Computed values

According to r2SCAN meta-GGA, a Zn atom (bonded to 4 O at 1.91 to 2.11 Å) in gallium zinc oxide (amorphous, 1 Ga per 5 Zn) (quenched structure 7, no defects) (remark: such values missed their lab check; a learned potential made the glass) has a nuclear quadrupole coupling constant C_Q of ⁶⁷Zn of 39.1 MHz and an EFG asymmetry parameter η of 0.44. According to HSE06 on r2SCAN geometries, a Zn atom (bonded to 4 O at 1.94 to 2.09 Å) in a-In–Ga–Zn–O with cation ratio In:Ga:Zn = 1:3:6 (quenched structure 6, no defects) (remark: such values missed their lab check; a learned potential made the glass) has a nuclear quadrupole coupling constant C_Q of ⁶⁷Zn of 21.6 MHz. According to HSE06 on r2SCAN geometries, a Zn atom (neighbours O at 1.90, 1.95 and 2.01 Å; H at 1.66 Å; nearest metal Zn at 2.81 Å; 1.66 Å from the defect) at an O vacancy holding one H (charge -1; as H on metal; the missing O was bonded to 4 Zn; nearest metals Zn at 1.7 Å, Zn at 2.0 Å, Zn at 2.3 Å, Zn at 2.7 Å and Zn at 3.3 Å) in gallium zinc oxide (amorphous, 1 Ga per 2 Zn) (remark: such values missed their lab check; a learned potential made the glass; it may ionize in a larger cell; metals trap two of the electrons, and in HSE06 such forms are almost never as stable as charge +1; includes a lasting rearrangement of the glass) has a nuclear quadrupole coupling constant C_Q of ⁶⁷Zn of 18.3 MHz and an EFG asymmetry parameter η of 0.49. At the r2SCAN meta-GGA level, a Zn atom (bonded to 4 O; 3.07 Å from the defect) at an O vacancy (charge 0; the missing O was bonded to 1 In and 3 Zn; nearest metals In at 2.1 Å, Zn at 2.2 Å, Zn at 2.5 Å, Zn at 2.7 Å and Zn at 3.1 Å) in indium zinc oxide (amorphous, 1 In per 5 Zn) (remark: such values missed their lab check; a learned potential made the glass; it may ionize in a larger cell) shows a nuclear quadrupole coupling constant C_Q of ⁶⁷Zn of 28.1 MHz and an EFG asymmetry parameter η of 0.64. At the HSE06 on r2SCAN geometries level, a Zn atom (bonded to 4 O; to 5 O without the defect; 3.21 Å from the defect) at interstitial H (charge -1; as H on metal; nearest metals Zn at 1.6 Å, In at 1.9 Å, Zn at 2.1 Å, Zn at 2.6 Å and Zn at 3.2 Å) in indium zinc oxide (amorphous, 1 In per 2 Zn) (remark: such values missed their lab check; a learned potential made the glass; usually not the lowest form at this charge) shows a nuclear quadrupole coupling constant C_Q of ⁶⁷Zn of 29.6 MHz.